Simulation summary

Task: estimate the r2SCAN molecular dynamics result for the recoil ejection of N from the surface of molybdenum (110) (clean starting surface, added nitrogen coverage 4.8 nm⁻²) (kick along the outward normal to the N atom, which has 3 N-Mo bonds to the surface and is outermost, 0.84 nm² cell at 0 K, one trajectory after a recoil of 7.613 eV).
Answer: net upward shift of the nitrogen atom 5.48 fs into the trajectory 0.53 Å, net upward shift of the nitrogen atom 12.61 fs into the trajectory 1.06 Å, net upward shift of the nitrogen atom 23.8 fs into the trajectory 1.57 Å, net upward shift of the nitrogen atom 39.74 fs into the trajectory 2.08 Å and net upward shift of the nitrogen atom 59.39 fs into the trajectory 2.53 Å